DFT results

BaPd2S4 (space group P21/m), (001) surface, ending in half a plane of Ba2S2 over S, from the bulk band edges by DFT-HSE06 → ionization potential 3.9 eV
orthorhombic ZrP2S7(101) (space group Fddd, orthorhombic), S-terminated, with S beneath, from the bulk band edges by DFT-HSE06 → ionization potential 6.8 eV
monoclinic SrY2RhO6(001) (space group P21/c, monoclinic), YO-terminated, with YO beneath, from the bulk band edges by DFT-r2SCAN → ionization potential 4.0 eV
tetragonal thallium monosulfide(110) (space group I4/mcm, tetragonal), terminated by half a layer of Tl, with S beneath, from the bulk band edges by DFT-HSE06 → ionization potential 4.7 eV